DFT results

Compound & Symmetry & System & Functional & Remark & Substitution energy [eV] \\
\hline
SrPt3P & C2/m & Pd substituting for Pt (12-fold site), 1 in 18 & GGA-PBEsol & - & -0.02 \\
HfAt4 & P-1, No. 2 & substitutional vanadium on the Hf site, 1 in 6 & r2SCAN+D3(BJ) & - & 2.50 \\
RuCu3Zn4 & P4/mmm & Al substituting for Zn, 1 in 16 & r²SCAN & - & -0.52 \\
Cr6AlP & Pm-3, No. 200 & substitutional Bi on the P site (Bi_P), 1 in 4 & MACE-MPA-0 (machine-learned potential) & - & 3.78 \\
Cs2OsCl5Br & I4mm, No. 107 & substitutional S on the Br site (S_Br), 1 in 4 & GGA-PBEsol & - & 1.14 \\
LuAlB2O6 & R-3, No. 148 & substitutional Cd on the Al site (Cd_Al), 1 in 4 & HSE & - & 8.24 \\
Mg6IrBi2 & P31m & Ag substituting for Ir, 1 in 6 & r2SCAN+rVV10 & doubtful & 0.63 \\
Ag2CuPTe4 & I-4 & Au substituting for Ag (site 2 of 2), 1 in 8 & MS0 & doubtful: it includes the strain energy of another functional's geometry & 0.10 \\
MgSn4Te5 & C2/m, No. 12 & substitutional Bi on the Sn site (Bi_Sn) (site 2 of 2), 1 in 12 & HSE & doubtful: it includes the strain energy of another functional's geometry & 0.75 \\
TiPtS4 & P-3m1, No. 164 & substitutional Ga on the Pt site (Ga_Pt), 1 in 6 & r2SCAN+D3(BJ) & - & -0.11 \\
NaPb2O6I & P2_1/c, No. 14 & substitutional Se on the O site (Se_O) (site 1 of 3), 1 in 24 & GGA-PBEsol & - & 2.98 \\
Hg3Zn2Te5 & Cm & Se substituting for Te (site 4 of 5), 1 in 15 & r2SCAN+D3(BJ) & - & -0.13 \\
Hg3ZnS2Se2 & Pmm2, No. 25 & substitutional I on the S site (I_S) (next to 4 Hg), 1 in 8 & r2SCAN-L & doubtful: it includes the strain energy of another functional's geometry & 0.11 \\
V2CrB6 & P6/mmm & Nb substituting for V, 1 in 12 & r²SCAN & - & 0.38 \\
W2TiMoS8 & P3m1, No. 156 & substitutional Bi on the Mo site (Bi_Mo), 1 in 4 & BEEF-vdW & doubtful: it includes the strain energy of another functional's geometry & 6.02 \\
pyrite-type PbO2 & Pa-3, No. 205 & substitutional Co on the Pb site (Co_Pb), 1 in 8 & r2SCAN+rVV10 & doubtful: the run may have ended in a false, metastable or unconverged electronic or spin state & 1.52 \\